An O atom (bonded to 2 Ga and 2 Zn at 1.87 to 2.33 Å) in amorphous indium gallium zinc oxide with an atomic ratio of In:Ga:Zn = 1:3:6 (melt-quench model no. 6, without defects) was studied in r2SCAN with semicore states (remark: such values missed their lab check; a learned potential made the glass), where its C_Q(¹⁷O) equals -3.06 MHz.
Within rev-vdW-DF2, the elementary step SiH$_{2}$I$_{2}$* → SiHI$_{2}$* + H* on the Si termination of NiSi$_{2}$(111) at 15.6 nm⁻² Ni precoverage (supercell area of 1.15 nm²) (remark: this method missed its lab check on clean surfaces' barriers) is found to have a transition-state energy relative to the separately adsorbed products of 0.03 eV and a transition-state energy relative to the gas-phase reactant of -2.58 eV.